First-principles data

We ran DFT-r2SCAN on Pt4W (I4/m) and found that its V/N is 15.3 A^3/atom. When ordered Hf0.25Ti0.75Si (Pmmm) (-2% uniaxial strain along [100]) is calculated with vdW-DF-cx, the computed band gap Eg is 0.00 eV. When C6H4N2Se (P21/c) (at 1.5 GPa) is calculated with r²SCAN+D3(BJ) (remark: without LO-TO splitting), the highest optical phonon frequency at Γ is 3220 cm^-1. We ran DFT-PBEsol on Nb3B4 (Immm) (+2% biaxial strain in the (100) plane) and found that its electronic density of states near the Fermi level (within about 0.2 eV) is 0.303 states/eV per atom, its strain energy is 15.07 meV per atom and its mean biaxial stress (tension positive) is 11.38 GPa. We ran HSE12s on Bi5V2O12 (C2/m) (spins alternating (110) planes) and found that its net spin moment is 0.05 μB/atom. When PtZrS4 (P2/m) (+0.5% uniaxial strain along [001]) is calculated with rSCAN (remark: doubtful), the harmonic mean of the directional hole effective masses is 0.652 m_0. We ran PET-OMat-S (machine-learned potential) on RhCr (Pmma) and found that its E_form is -0.09 eV atom⁻¹. We ran DFT-PBEsol on Cu2CeLaSi2 (P-3m1) and found that its V/N is 19.8 A^3/atom. When ZrYNO2 (I212121) is calculated with DFT-r2SCAN, the V/N is 13.3 A^3/atom. We ran GW (G₀W₀@PBEsol) on Bi4Ba3O9 (R32) and found that its computed band gap Eg is 2.26 eV. When NiTi3S6 (R-3) (+3% uniaxial strain along [1-100], other dimensions held) is calculated with PET-OMAD-S (machine-learned potential), the strain energy is 6.303 meV per atom and the uniaxial stress σ (positive in tension) is 4.147 GPa. When TiBr2I2 (Cmmm) (+5.4% shear strain between [001] and [100]) is calculated with HSE06+D3, the computed min. direct gap is 1.278 eV, the harmonic mean of the directional hole effective masses is 1.485 m_0, the strain energy is 0.992 meV per atom and the shear component of the stress tensor is 0.171 GPa. We ran TM on K3SF (Pm-3m) and found that its V/N is 24.9 A^3/atom. We ran r²SCAN+rVV10 on AlBNP (C2/m) (at 15 GPa) and found that its V/N is 11.4 A^3/atom. When Zn4Au5Ge (P4/mmm) (at 4 GPa) is calculated with mBEEF, the electronic density of states near the Fermi level (within about 0.2 eV) is 0.216 states/eV per atom. When HP2-silicon(IV) sulfide is calculated with DFT (LDA) (remark: doubtful), the harmonic mean of the directional hole effective masses is 1.663 m_0.